According to r2SCAN, silver indium selenide (AgInSe2) [No. 166] (shear strain of +3.6% between the [0001] and [11-20] directions) has an average nearest-neighbor distance ⟨dNN⟩ of 2.746 angstrom, a minimum first-shell distance around In of 2.761 angstrom and a maximum distance from In to its first-shell neighbors of 2.833 angstrom. According to r2SCAN, MgIn2SnN4 [No. 121] (keeping the MgIn2GeN4 lattice) has an average nearest-neighbor distance ⟨dNN⟩ of 2.048 angstrom and an average distance from the Sn site to its 4 nearest neighbors of 2.035 angstrom. At the PBEsol level, Ni3Fe [No. 59] (-3% (001) biaxial strain, out-of-plane dimension fixed) shows an average nearest-neighbor distance ⟨dNN⟩ of 2.387 angstrom, a minimum first-shell distance around Ni of 2.382 angstrom and a maximum distance from Ni to its first-shell neighbors of 2.465 angstrom. According to r2SCAN, PdAu2 [No. 12] (ε = -3.6% along [010], all other strain components zero) has an average nearest-neighbor distance ⟨dNN⟩ of 2.789 angstrom, a minimum first-shell distance around Pd of 2.781 angstrom and a maximum distance from Pd to its first-shell neighbors of 2.901 angstrom. At the HSE06 level, Ba2TiSnO6 [P4/mmm] (+5.4% shear strain between [001] and [110]) shows an average nearest-neighbor distance ⟨dNN⟩ of 2.152 angstrom, a minimum first-shell distance around Sn of 2.032 angstrom and a maximum distance from Sn to its first-shell neighbors of 2.078 angstrom. According to r2SCAN, Nb4V4Ru4Al3Ga [P-43m] (on the lattice of Nb4Mn4Ru4Al3Ga) has an average nearest-neighbor distance ⟨dNN⟩ of 2.629 angstrom and an average distance from the V site to its 8 nearest neighbors of 2.634 angstrom. According to r2SCAN, Pd3Pt2Fe3 [No. 166] (keeping the Co3Pt2Fe3 lattice) has an average nearest-neighbor distance ⟨dNN⟩ of 2.468 angstrom and a first-shell ⟨d⟩ at the Pd site of 2.696 angstrom. According to r2SCAN+rVV10, InBiSe2 [No. 160] (ε = +1.5% along [1-100], all other strain components zero) has an average nearest-neighbor distance ⟨dNN⟩ of 2.961 angstrom, a minimum first-shell distance around Se of 2.894 angstrom and a maximum distance from Se to its first-shell neighbors of 3.042 angstrom. According to r2SCAN, Hf3TaSn2 [No. 164] (keeping the Ti3TaSn2 lattice) has an average nearest-neighbor distance ⟨dNN⟩ of 2.785 angstrom and an average distance from the Hf site to its 14 nearest neighbors of 3.070 angstrom. At the r2SCAN level, IrAlO4 [No. 109] (ε = +2% along [110], all other strain components zero) shows an average nearest-neighbor distance ⟨dNN⟩ of 1.901 angstrom, a minimum first-shell distance around Ir of 1.934 angstrom and a maximum distance from Ir to its first-shell neighbors of 1.988 angstrom. According to PBEsol, Fe3Ir8 [No. 12] (shear strain of +2.25% between the [001] and [010] directions) has an average nearest-neighbor distance ⟨dNN⟩ of 2.619 angstrom, a minimum first-shell distance around Fe of 2.602 angstrom and a maximum distance from Fe to its first-shell neighbors of 2.697 angstrom. According to r2SCAN+D3(BJ), TiPt2SSe5 [P3m1] (+3% biaxial strain in the (0001) plane, other dimensions held) has an average nearest-neighbor distance ⟨dNN⟩ of 2.530 angstrom, a minimum first-shell distance around Pt of 2.454 angstrom and a maximum distance from Pt to its first-shell neighbors of 2.522 angstrom.